DFT results

Formula	Space group	Theory	Remark	Energy of mixing from In2PAs and In2PSb in the P3m1 structure [meV/atom]
As1 In6 P3 Sb2	P31m, no. 157	optB86b-vdW	doubtful: it includes the strain energy of another functional's geometry	-0.803